Computed values

When KScSe2 (R-3m) is calculated with r2SCAN, of the electrons alone, at long wavelengths, the refractive index is 2.403 and the birefringence is 0.443.
When NaNO2 (Imm2) is calculated with r2SCAN, of the electrons alone, the refractive index is 1.479 and the birefringence is 0.289. In the lab, it shows a refractive index of 1.648 (orthorhombic, at 589 nm, greatest principal value).